According to GGA-PBE, HfPb2Si3N8 (space group C2) (remark: doubtful: it includes the strain energy of another functional's geometry) has an energy of mixing from Pb3Si3N8 and Hf3Si3N8 in the C2 structure of -29.46 meV/atom.